We ran DFT (LDA) on CuZn3Sn2 (Pmm2) (+1% biaxial strain in the (100) plane) (remark: doubtful) and found that its strain-induced change in total energy is 1.951 meV atom⁻¹.
We ran MACE-MPA-0 (machine-learned potential) on δ-MoN (P63mc) (-1% biaxial strain in the (0001) plane) (remark: doubtful) and found that its strain-induced change in total energy is 4.534 meV atom⁻¹ and its ⟨σ_∥⟩ (tension positive) is -8.086 GPa.
We ran DFT-PBE on orthorhombic Ba3HfTi2O9 (Amm2) (-1% uniaxial strain along [001]) and found that its strain-induced change in total energy is 0.879 meV atom⁻¹ and its σ (uniaxial, tension positive) is -1.880 GPa.
We ran rigid-ion Morse (force field) on cubic BaSrZr2O6 (Fm-3m) (+0.8% biaxial strain in the (111) plane) and found that its strain-induced change in total energy is 1.703 meV atom⁻¹ and its ⟨σ_∥⟩ (tension positive) is 2.322 GPa.
We ran Stillinger-Weber (force field) on orthorhombic Zn5S3SeTe (Imm2) (-1.5% biaxial strain in the (001) plane) and found that its strain-induced change in total energy is 3.935 meV atom⁻¹ and its ⟨σ_∥⟩ (tension positive) is -1.884 GPa.
We ran DFT-PBE on cubic NaAg3Li4S4 (P-43m) (+1% biaxial strain in the (001) plane) and found that its strain-induced change in total energy is 0.764 meV atom⁻¹ and its ⟨σ_∥⟩ (tension positive) is 0.754 GPa.
We ran PBE+D3(BJ) on rhombohedral BiSb3Te6 (R3m) (-1.2% uniaxial strain along [1-100]) and found that its strain-induced change in total energy is 0.742 meV atom⁻¹ and its σ (uniaxial, tension positive) is -0.611 GPa.
When an ultrathin sheet of TiSn2Se6 (-3% uniaxial strain along a shortest lattice vector) is calculated with PET-OMat-S+D3(BJ) (machine-learned potential), the strain-induced change in total energy is 6.524 meV atom⁻¹ and the uniaxial stress (tension positive) is -1.778 N/m.
We ran MACE-MPA-0 (machine-learned potential) on Al3As2Sb (I-4m2) (-1.5% uniaxial strain along [001]) and found that its strain-induced change in total energy is 0.908 meV atom⁻¹ and its σ (uniaxial, tension positive) is -0.757 GPa.
When O'3-NaNiO2 (C2/m) (-2.4% biaxial strain in the (001) plane) is calculated with SevenNet-l3i5 (machine-learned potential), the strain-induced change in total energy is 7.564 meV atom⁻¹ and the ⟨σ_∥⟩ (tension positive) is -5.080 GPa.
When C15 HfV2 (Fd-3m) (-1% biaxial strain in the (001) plane) is calculated with SevenNet-0 (machine-learned potential), the strain-induced change in total energy is 0.799 meV atom⁻¹ and the ⟨σ_∥⟩ (tension positive) is -0.762 GPa.
We ran AM05 on wurtzite gallium(III) arsenide (+1.2% uniaxial strain along [0001]) and found that its strain-induced change in total energy is 1.430 meV atom⁻¹ and its σ (uniaxial, tension positive) is 1.629 GPa.
We ran EAM (force field) on orthorhombic Fe5Ni (Cmmm) (+1% uniaxial strain along [100], other dimensions held) and found that its strain-induced change in total energy is 1.075 meV atom⁻¹ and its σ (uniaxial, tension positive) is 3.009 GPa.
When monoclinic TaNbP2 (Pc) (+2% biaxial strain in the (001) plane, other dimensions held) is calculated with DFT-PBEsol, the strain-induced change in total energy is 19.54 meV atom⁻¹ and the ⟨σ_∥⟩ (tension positive) is 9.659 GPa.
We ran GFN1-xTB (tight binding) on monoclinic Ga2AlAs3 (Cm) (-1.5% uniaxial strain along [100], other dimensions held) and found that its strain-induced change in total energy is 1.755 meV atom⁻¹ and its σ (uniaxial, tension positive) is -1.634 GPa.
We ran GFN1-xTB (tight binding) on tetragonal GeSi5 (I-4m2) (-1.5% biaxial strain in the (110) plane, other dimensions held) and found that its strain-induced change in total energy is 6.172 meV atom⁻¹ and its ⟨σ_∥⟩ (tension positive) is -3.074 GPa.